DFT results

r2SCAN+rVV10 predicts that Li2BaSb2 [No. 139] has a mean atomic volume of 26.8 Å³/atom.